## uncharged 180° wall between polar domains in NbOI2-structured monolayer TiOCl2, started between two chains, two walls per 4 cells
LDA results
remark: not checked against measurements; the wall may be at a saddle, and functionals differ widely
DW energy E_DW (negative if the striped state is preferred): 0.27 meV/Å
DW thickness via the steepest gradient between neighboring rows: 3.4 Å
ratio of the peak polar displacement between domain walls to that of the monodomain layer: 1

## Ru_i in amorphous Ge2As3Se5, mean over cells' lowest sites
r2SCAN+rVV10 on r2SCAN geometries results
remark: not checked against measurements; a learned potential made the glass; the guest binds to a flaw of the glass in some cells
(0/+) level relative to the valence band maximum: 0.26 eV
(−/0) level relative to the valence band maximum: 0.90 eV

## monoclinic zirconium(IV) oxide (space group P2_1/c), Cl–Nb defect pair (ClO–NbZr), in its lowest form at each charge
HSE06 results
remark: the supercell may bias an open shell's anisotropy; not checked against measurements
lowest principal value of the force dipole tensor at defect charge q = 0 (positive when it dilates the crystal): -2.3 eV
middle principal value of the elastic dipole tensor P_ij at q = 0 (positive = expands the crystal): 4.2 eV
largest eigenvalue of the defect force-dipole tensor at charge 0 (positive when the defect expands the lattice): 19.0 eV

## H-covered Si0.5Ge0.5(100)(2×1) (two H per dimer, one on each atom), recoil ejection of GeH from the surface, kick along the outward normal to the group GeH as a whole, which has 3 Ge-Si bonds to the surface and whose Ge lies 1.49 Å below the highest atom, 1.22 nm² cell at 0 K, one trajectory after a recoil of 9.832 eV
r2SCAN molecular dynamics results
GeH center-of-mass kinetic energy along the surface normal at 113.13 fs: 1.30 eV
GeH center-of-mass kinetic energy along the surface normal at 141.83 fs: 0.97 eV
GeH center-of-mass kinetic energy along the surface normal at 176.63 fs: 0.65 eV

## oxygen-vacancy–hydrogen complex near the interface of an amorphous HfO2 film on amorphous InGaZnO4, 6.3 Å into the amorphous InGaZnO4 from interface 1
HSE06 results
remark: one site in one model; the glass itself may hold the carrier; the passivant doesn't stay bonded at the defect; includes a wider rearrangement of the stack; its depth differs with its charge; this method missed its lab check
(+3/+1) charge transition level above the a-InGaZnO4 VBM: 2.35 eV

## OH-terminated amorphous SiO2 (4.1 OH nm⁻²), band of the Si-O stretch of O bonded to Hf and Si (mixed with the symmetric Hf-O stretch of O bonded to Hf and Si; the higher in wavenumber of 2 such; one mode per cell) at the reacting site after the step O-H* + O-HfI3* → (O)2HfI2* + HI (earlier: HfI4 binds at O-H and loses I as HI), 1.5 nm² cell
r2SCAN+rVV10 results
remark: not checked against measurements; one small patch, and a learned potential made the glass; the product may have lower forms
surface-normal component of the infrared intensity per cell: 280 km/mol

## Y_i in amorphous ZrO2, Fermi level at mid-gap
r2SCAN+rVV10 on r2SCAN geometries results
remark: not checked against measurements; a learned potential made the glass
stable charge state q: 3 e

## AlN(10-10) terminated by Al–NH2 and N–H groups (one per surface Al and N, respectively), reaction N-AlCl2* + NH3 + NH3 → N-AlCl(NH2)* + NH3·HCl (co-reactant's ligand exchange; following N-H* + AlCl3 → N-AlCl2* + HCl; the grafted Al is bonded to one N and two NH2 of the surface), 0.93 nm² cell
r2SCAN+rVV10 results
remark: this method missed its lab check on barriers
intrinsic activation energy (adsorbed state to transition state): 0.90 eV
TS energy relative to isolated reactants: -0.05 eV
reverse barrier from an intermediate: 0.87 eV